Computed values

With hybrid DFT (HSE06), we obtain for B2AsN (P-4m2) (+0.5% biaxial strain in the (001) plane) a lowest optical phonon frequency at Γ (imaginary shown as negative) of 332.6 1/cm.